Simulation summary

HSE06 on r2SCAN geometries predicts that an O atom (neighbours Ga at 1.79 Å (which has 3 O), In at 2.08 Å (5 O), In at 2.21 Å (6 O); 2.58 Å from the defect) at an O vacancy (charge +1; the missing O was bonded to 1 In, 1 Ga and 1 Zn; nearest metals Ga at 1.8 Å, In at 2.1 Å, Zn at 2.7 Å, Zn at 3.0 Å and Ga at 3.4 Å) in amorphous InGaZnO₄ (remark: not checked against measurements; a learned potential made the glass; this form is never the stable one in HSE06) has an isotropic ¹⁷O hyperfine coupling of -61.0 MHz, a principal ¹⁷O hyperfine value (smallest in size) of -46.0 MHz, a principal ¹⁷O hyperfine value (middle in size) of -47.0 MHz and a principal ¹⁷O hyperfine value (largest in size) of -92.0 MHz.
r2SCAN predicts that an O atom (neighbours Ga at 1.87 Å (which has 3 O), Ga at 1.88 Å (4 O), Ga at 2.09 Å (5 O); 2.49 Å from the defect) at an O vacancy (charge +1; the missing O was bonded to 3 Ga and 1 Zn; nearest metals Ga at 1.7 Å, Ga at 2.1 Å, Ga at 2.1 Å, Zn at 2.7 Å and Ga at 3.5 Å) in amorphous GaZnO_x (Ga/Zn = 5/1) (remark: not checked against measurements; a learned potential made the glass; this form is never the stable one in HSE06) has an isotropic ¹⁷O hyperfine coupling of -57.7 MHz, a principal ¹⁷O hyperfine value (smallest in size) of -46.8 MHz, a principal ¹⁷O hyperfine value (middle in size) of -47.0 MHz and a principal ¹⁷O hyperfine value (largest in size) of -79.3 MHz.